Formula & Space group & Case & Theory & Remark & Result \\
\hline
gaseous AuCl(NH3) & - & name: amminechlorogold & binary-encounter-Bethe (BEB) theory on Hartree-Fock orbitals with an ωB97M-V threshold & not checked against measurements & total cross section for ionization by electron impact at 10 eV 0.273 Å²; total cross section for ionization by electron impact at 12 eV 1.17 Å² \\
monoclinic ZrO2 & P21/c & C on O's site next to La on Zr's site, charge +3, at a 3-fold site of O, C1 symmetry & RPBE at r2SCAN's lattice & the structure may be metastable in r2SCAN & mean C–O distance (defect C to 2 O neighbours) 1.320 Å \\